Calculated properties

crystal, space group, case, functional, remark, result
RuCuAl2, Cmmm, -, DFT-HSE06, -, D(E) averaged from about 0.2 eV below to about 0.2 eV above E_F 0.304 states/eV per atom
cubic Ca2AgCd, No. 225, at the lattice parameters of Ca2AgIn, r²SCAN+SOC, -, D(E) averaged from about 0.2 eV below to about 0.2 eV above E_F 0.736 states/eV per atom; average electron speed at the Fermi level 6.100 10⁵ m/s
PdAl2, Fm-3m, +6.75% shear strain between [110] and [001], DFT (LDA), -, D(E) averaged from about 0.2 eV below to about 0.2 eV above E_F 0.380 states/eV per atom; average electron speed at the Fermi level 10.36 10⁵ m/s; E(ε) − E(0) 9.302 meV per atom; τ_shear 2.762 GPa
tetragonal Ti4TaC4, No. 87, -, r²SCAN+SOC, -, D(E) averaged from about 0.2 eV below to about 0.2 eV above E_F 0.401 states/eV per atom
rhombohedral PbGe3, No. 160, -, DFT (LDA), -, D(E) averaged from about 0.2 eV below to about 0.2 eV above E_F 0.090 states/eV per atom; arithmetic mean of the Voigt and Reuss shear moduli 34.62 GPa; aggregate Young's modulus Y (VRH) 86.26 GPa; elastic constant C11 106.2 GPa; elastic constant C12 32.98 GPa; elastic constant C13 29.51 GPa
tetragonal Y2CoPdC, No. 123, -, rSCAN, -, D(E) averaged from about 0.2 eV below to about 0.2 eV above E_F 0.451 states/eV per atom
orthorhombic BaSbBi, No. 65, external pressure of 4.5 GPa, DFT-PBEsol, doubtful, D(E) averaged from about 0.2 eV below to about 0.2 eV above E_F 0.401 states/eV per atom
B2 PdAl, Pm-3m, -1.2% biaxial strain in the (001) plane, SG4, -, D(E) averaged from about 0.2 eV below to about 0.2 eV above E_F 0.319 states/eV per atom; average electron speed at the Fermi level 10.31 10⁵ m/s